crystal & symmetry & functional & modulus of elasticity in shear [GPa] & modulus of elasticity in tension [GPa] \\
\hline
TlTa$_3$O$_9$ & P2$_1$/m & DFT-r2SCAN & 61 & 148 \\
BaAg$_2$F$_4$ & Pnma & DFT-r2SCAN & 15 & 41 \\
CrGa$_2$ & P4/mmm & DFT-r2SCAN & 53 & 128 \\
ScMn$_2$ & Cmcm & DFT-r2SCAN & 60 & 138 \\
orthorhombic calcium hafnium oxide & - & DFT-r2SCAN & 101 & 253 \\
stannite Cu$_2$BeSnS$_4$ & - & r2SCAN+rVV10 & 37 & 97 \\
Cd$_2$Ni$_3$O$_8$ & C2/m & r2SCAN+U & 60 & 160 \\
Li$_3$Mg$_2$Sn$_3$ & Immm & r2SCAN+rVV10 & 22 & 55 \\